Computed values

HoRh2B2C in I4/mmm by PBEsol (remark: not the ground state) → density of states N(E) averaged over approximately E_F ± 0.2 eV 1.326 states/eV per atom, DOS spin polarization near E_F -73.80 %, largest local magnetic moment (spin contribution) 3.692 μB
Ta4Mo3Ir in Pmmm, Hf at the Ta position (next to 4 Ir and 4 Mo), 6.25% Hf-doped by PBEsol → density of states N(E) averaged over approximately E_F ± 0.4 eV 0.547 states/eV per atom
AgAl3 in P4/nmm, (110) slab, 8.1 Å thick film by r2SCAN+SOC → calculated VBM–CBM gap 0.00 eV
B2 TiCo, Pd at the Ti position, sublattice concentration 1/16 by LDA → density of states N(E) averaged over approximately E_F ± 0.4 eV 1.186 states/eV per atom, DOS spin polarization near E_F 4.14 %, net spin magnetization integrated over the cell 3.534 μB, largest local magnetic moment (spin contribution) 0.379 μB